Simulation summary

Crystal; Symmetry; Theory; Result
trigonal GeSi2H; P-3m1, No. 164; r2SCAN+rVV10; "nearest neighbours (Si–H) 1.49 Å; nearest neighbours (Si–Si) 2.36 Å; nearest neighbours (Ge–Si) 2.40 Å"
orthorhombic Sc4RhPd2; Cmmm, No. 65; r2SCAN; "nearest neighbours (Sc–Pd) 2.78 Å; nearest neighbours (Sc–Rh) 2.80 Å"
parageorgbokiite (Cu5O2(SeO3)2Cl2); -; r2SCAN; "nearest neighbours (Se–O) 1.69 Å; nearest neighbours (Cu–O) 1.92 Å; nearest neighbours (Cu–Cl) 2.24 Å"
tetragonal Au2PdSn; I-4m2, No. 119; r2SCAN; "nearest neighbours (Au–Pd) 2.91 Å; nearest neighbours (Au–Sn) 2.91 Å"
orthorhombic MgZnV4O10; Amm2, No. 38; r2SCAN+U; "nearest neighbours (V–O) 1.62 Å; nearest neighbours (Zn–O) 2.01 Å; nearest neighbours (Mg–O) 2.03 Å"
tetragonal KRuRhAs2; I-4m2, No. 119; r2SCAN; "nearest neighbours (Rh–As) 2.42 Å; nearest neighbours (Ru–As) 2.42 Å; nearest neighbours (K–As) 3.49 Å"
tetragonal NpMo2O6; P42/mnm, No. 136; r2SCAN+U; "nearest neighbours (Mo–O) 2.05 Å; nearest neighbours (Np–O) 2.17 Å"
rhombohedral Mg9Sn5; R-3, No. 148; r2SCAN; nearest neighbours (Mg–Sn) 2.87 Å
hexagonal LaRh3In2; P6/mmm, No. 191; r2SCAN; "nearest neighbours (Rh–In) 2.73 Å; nearest neighbours (La–Rh) 2.87 Å"
monoclinic CuSn2Sb3; Cc, No. 9; r2SCAN+rVV10; "nearest neighbours (Cu–Sb) 2.51 Å; nearest neighbours (Sn–Sb) 2.82 Å"
hexagonal In3Ta3O6(BO3)2; P-62m, No. 189; r2SCAN; "nearest neighbours (B–O) 1.37 Å; nearest neighbours (Ta–O) 1.96 Å; nearest neighbours (In–O) 2.74 Å"
triclinic Li2AgPtCl8; P-1, No. 2; r2SCAN; "nearest neighbours (Pt–Cl) 2.33 Å; nearest neighbours (Ag–Cl) 2.41 Å; nearest neighbours (Li–Cl) 2.44 Å"
monoclinic Sr2Zn3Ga; Cm, No. 8; r2SCAN; "nearest neighbours (Zn–Ga) 2.66 Å; nearest neighbours (Zn–Zn) 2.68 Å; nearest neighbours (Sr–Zn) 3.17 Å"
monoclinic V6O11F; C2, No. 5; r2SCAN+U; "nearest neighbours (V–O) 1.73 Å; nearest neighbours (V–F) 2.10 Å"
rhombohedral Sr3RhCmO6; R-3c, No. 167; r2SCAN; "nearest neighbours (Rh–O) 2.09 Å; nearest neighbours (Cm–O) 2.34 Å; nearest neighbours (Sr–O) 2.56 Å"
orthorhombic ThRe4P2; Cmmm, No. 65; r2SCAN; "nearest neighbours (Re–P) 2.40 Å; nearest neighbours (Th–P) 3.14 Å"
tetragonal CoMn2O4; P41, No. 76; r2SCAN+U; "nearest neighbours (Mn–O) 1.90 Å; nearest neighbours (Co–O) 2.05 Å"
tetragonal LaPrO2Br2; P4mm, No. 99; r2SCAN+rVV10; "nearest neighbours (La–O) 2.38 Å; nearest neighbours (Pr–O) 2.38 Å; nearest neighbours (Pr–Br) 3.26 Å; nearest neighbours (La–Br) 3.29 Å"
perovskite-type LaRh3B; -; r2SCAN; "nearest neighbours (Rh–B) 2.13 Å; nearest neighbours (La–Rh) 3.01 Å"
orthorhombic CoCr2SeS3; Imm2, No. 44; r2SCAN; "nearest neighbours (Co–S) 2.26 Å; nearest neighbours (Co–Se) 2.37 Å; nearest neighbours (Cr–S) 2.41 Å"
orthorhombic Ti5Nb5P6; Amm2, No. 38; r2SCAN; "nearest neighbours (Ti–P) 2.49 Å; nearest neighbours (Nb–P) 2.51 Å; nearest neighbours (Ti–Ti) 2.54 Å"
triclinic Ag2CrBr6; P-1, No. 2; r2SCAN+U+rVV10; "nearest neighbours (Cr–Br) 2.51 Å; nearest neighbours (Ag–Br) 2.69 Å"
monoclinic Pd(NH3)4Cl2·4NH3; P21/c, No. 14; r2SCAN+rVV10; "nearest neighbours (N–H) 1.02 Å; nearest neighbours (Pd–N) 2.05 Å; nearest neighbours (H–Cl) 2.30 Å"
hexagonal SrCa2Ga6; P6/mmm, No. 191; r2SCAN; "nearest neighbours (Ga–Ga) 2.43 Å; nearest neighbours (Ca–Ga) 3.35 Å; nearest neighbours (Sr–Ga) 3.36 Å"